Ca-substituted Zn$_{0.67}$Mg$_{0.33}$O in the rocksalt structure (Ca cation-site fraction 16.7%), stress-free, one quasi-random Zn24Mg16Ca8O48 cell by r2SCAN+rVV10 → mean Bader charge on Zn atoms 1.30 e, mean Bader charge on Mg atoms 1.75 e, mean Bader charge on Ca atoms 1.50 e, mean Bader charge on O atoms -1.49 e